## Pb7S5Se2 in P-1, (100) surface, 8.2 Å film
WC results
ionization potential: 4.70 eV

## InGaSe3 in Cmc2_1, No. 36, isolated sheet, 2 layers
HSEsol results
ionization potential: 6.73 eV

## silver(III) oxide (Ag2O3) in Fdd2, No. 43, (110) slab, 16.2 Å film
r2SCAN meta-GGA results
ionization potential: 6.37 eV

## ZrTeS4, neutral Zr-on-Te antisite in a sheet, 36-atom cell
HISS results
ionization potential: 6.80 eV

## SrScCuSeTe2 in Cmcm, (110) surface, 7.9 Å film
TM results
ionization potential: 4.76 eV

## HfSn2S2Se4, neutral Se vacancy defect (next to 2 Hf and 1 Sn) in a sheet, 27-atom cell
HISS results
remark: doubtful
ionization potential: 6.50 eV

## Cd2HgSSe2 (010) surface in Cmc2_1, No. 36, 11.0 Å film
HSE06 hybrid DFT results
ionization potential: 6.18 eV

## MgSnGe2O6 (001) surface in C2/c, No. 15, 8.0 Å film
r2SCAN+rVV10 results
ionization potential: 6.47 eV

## NaCa3Bi2H (100) surface in Immm, No. 71, 9.2 Å film
DFT (PBEsol) results
ionization potential: 2.78 eV

## PbMn2Cl6 (10-11) surface in P-31m, No. 162, 12.4 Å film
DFT (PBEsol) results
ionization potential: 5.78 eV

## Cs2AgVS4 (010) surface in Fddd, No. 70, 17.4 Å film
N12 results
ionization potential: 4.27 eV

## LaPtI, isolated sheet
r2SCAN meta-GGA results
ionization potential: 5.33 eV

## Sn2GeSi (110) surface in I-42d, No. 122, 4.3 Å film, hydrogen-capped
HSE06 hybrid DFT results
ionization potential: 5.27 eV

## CaFAt in P4/nmm, No. 129, isolated sheet, 1 layer
vdW-DF2 results
ionization potential: 6.01 eV

## Pb4GeTe5 (11-20) surface in R-3m, No. 166, 8.9 Å film
rSCAN results
ionization potential: 4.92 eV

## CsZnAs (010) surface in C2/m, No. 12, 4.2 Å film
LDA+U results
ionization potential: 3.26 eV